First-principles data

We ran ωB97M-V//PBE0-D3(BJ) on the gas-phase reaction [BiI3]2 → 2 BiI3 (remark: not checked against measurements) and found that its ΔH$_{diss}$(298 K) is 46.3 kJ mol⁻¹, its Gibbs free energy change of the reaction at 298 K and 1 bar is -7 kJ mol⁻¹, its Gibbs free energy change of the reaction at 500 K and 1 bar is -48 kJ mol⁻¹ and its Gibbs free energy change of the reaction at 700 K and 1 bar is -89 kJ mol⁻¹.

We ran harmonic transition-state theory on optB88-vdW//rev-vdW-DF2 on the reaction CH$_{3}$C(O)O* + O* → CH$_{2}$C(O)O* + OH* on the Ru(10$\bar{1}$1) surface (remark: the same calculation in rev-vdW-DF2 missed its lab check on barriers) and found that its log10 of the site-normalized forward rate constant in s⁻¹ at unit coverages, 200 °C is -2.7, its log10 of the site-normalized forward rate constant in s⁻¹ at unit coverages, 300 °C is -0.2, its log10 of the site-normalized forward rate constant in s⁻¹ at unit coverages, 400 °C is 1.5 and its log10 of the reverse rate constant in s⁻¹ at 300 °C, per site at unit coverages is 5.5.

We ran r²SCAN on r²SCAN+rVV10 geometries on an O atom (in O2S; bonded to S) of reacted SO2 (inserted into a surface Si-Si bond) on Si(100)-(2×1), with one Cl on each dimer atom (coverage 0.85 per nm²) (remark: other products may be lower) and found that its net Bader charge of the oxygen atom in the ground state is -1.25 e, its final-state Bader charge of O, including the core-hole charge is -0.75 e and its ΔN$_{Bader}$ of the adsorbate (core-hole state minus ground state, overestimates charge transfer) is 0.42.

When SrTiO$_{3}$ (perovskite) (pseudomorphic (110) layer, equibiaxial strain 0%, crystal symmetry R3c, pseudocubic axis convention a ≤ b) is calculated with DFT-PBEsol (remark: the same calculation in r2SCAN+rVV10 missed its lab check; functionals disagree on how polar it is; the cell is polar, so this may be a frozen ferroelectric's response; its symmetry isn't settled; r2SCAN+rVV10 missed a lab check of how strain shifts anatase's soft mode; omits the quantum motion that keeps real SrTiO3 non-polar), the soft-mode frequency (E ∥ a) is 27 cm^-1, the soft-mode frequency along the b axis is 23 cm^-1, the ω$_{soft}$ (E ∥ c) is 23 cm^-1, the Δε$_{soft}$/ε$_{ion}$ along a is 0.23, the soft-mode fraction of the ionic dielectric constant along b is 0.13 and the ratio of the soft-mode dielectric strength to the ionic permittivity along c is 0.42.